Computed values

At the harmonic transition-state theory on r2SCAN+rVV10//rev-vdW-DF2 level, the reaction Rh(hfac)(CO)2* + O* → Rh(CO)2* + CF3C(O)2CHC(CF3)O* on Rh(211) precovered with 5.6 O per nm² (1.78 nm² cell, hfac: hexafluoroacetylacetonate) (remark: the same calculation in rev-vdW-DF2 missed its lab check on clean surfaces' barriers; the layer rearranges into a higher form than its reference, and a lower one may exist; the barrier may be too low, as DFT didn't follow the whole path; DFT didn't follow the whole path; the slab's lower magnetic state isn't used; may be too fast, as any rise to the separated fragments isn't counted) shows a log10 of the forward rate constant in s⁻¹ (200 °C, per site at unit coverages) of 0.7, a log10 of the forward rate constant in s⁻¹ (300 °C, per site at unit coverages) of 2.7 and a log10 of the forward rate constant in s⁻¹ (400 °C, per site at unit coverages) of 4.1. At the harmonic transition-state theory on r2SCAN+rVV10//rev-vdW-DF2 level, the reaction Ir(cod)(Cp)* → Ir(cyclo[CCH2CH2CHCHCH2CH2CH])(Cp)* + H* on Ir(211) precovered with 1.6 (Cp) per nm² (1.82 nm² cell, cod: 1,5-cyclooctadiene) (remark: the same calculation in rev-vdW-DF2 missed its lab check on clean surfaces' barriers; an adsorbate's ring lies on the surface, and has nearly left its metal; the barrier may be far too high, as the path may not begin at the reactant's lowest pose; may be too fast, as any rise to the separated fragments isn't counted) shows a log10 of the forward rate constant in s⁻¹ (200 °C) of 6.5, a log10 of the forward rate constant in s⁻¹ (300 °C) of 7.6 and a log10 of the forward rate constant in s⁻¹ (400 °C) of 8.4. At the harmonic transition-state theory on RPBE//rev-vdW-DF2 level, the reaction Mo(PhMe)* → Mo* + PhMe* on Mo(110) (remark: an adsorbate's ring lies on the surface, and has nearly left its metal) shows a log10 of the forward rate constant in s⁻¹ (200 °C) of 9.7, a log10 of the forward rate constant in s⁻¹ (300 °C) of 10.3 and a log10 of the forward rate constant in s⁻¹ (400 °C) of 10.7. At the harmonic transition-state theory on rev-vdW-DF2 level, the reaction Ru(CH2CHCH2)2(cod)* → Ru(CH2CHCH2)(CH2CHCH)(cod)* + H* on Ru(0001) precovered with 7.5 NH per nm² (1.59 nm² cell, cod: 1,5-cyclooctadiene) (remark: this method missed its lab check on clean surfaces' barriers; the layer has a lower arrangement that the search missed; may be too fast, as any rise to the separated fragments isn't counted) shows a log10 of the forward rate constant in s⁻¹ (200 °C) of 12.5, a log10 of the forward rate constant in s⁻¹ (300 °C) of 12.5 and a log10 of the forward rate constant in s⁻¹ (400 °C) of 12.5.